Calculated properties

At the DFT (r2SCAN) level, orthorhombic Pb₂GeTe₃ (Immm) (same cell size and shape as Sn₂GeTe₃) shows a mean nearest-neighbour distance of 3.053 Å and a mean distance d_avg of the 6 nearest atoms from the Pb site of 3.176 Å. At the DFT (PBEsol) level, tetragonal LiNaAl₂Se₄ (I4̄2m) (same cell size and shape as LiAgAl₂Se₄) shows a mean nearest-neighbour distance of 2.439 Å and a mean distance d_avg of the 4 nearest atoms from the Na site of 2.680 Å.